Within SevenNet-0 (machine-learned potential), CoSi [F-43m] is found to have an energy relative to the P213 phase of 940.1 meV/atom.

Within PET-OMAD-S+D3(BJ) (machine-learned potential), tetragonal SiO₂ [I4₁/amd, No. 141] is found to have an energy relative to the P213 phase of 52.08 meV/atom.

Within DFT (PBEsol), tetragonal RuSi [P4/nmm, No. 129] (remark: doubtful: it includes the strain energy of another functional's geometry) is found to have an energy relative to the P213 phase of 176.1 meV/atom.

hexagonal FeSi [P6₃/mmc, No. 194] (started as wurtzite) was studied in DFT (PBE) (remark: doubtful: it includes the strain energy of another functional's geometry), where its energy relative to the P213 phase equals 723.3 meV/atom.